Computed values

Experimentally, GeO2 (P3221) has a band gap of 6.6 eV (hexagonal, quartz type). We ran PBE0@PBE on alpha-quartz GeO2 (P3221) and found that its computed band gap is 5.82 eV.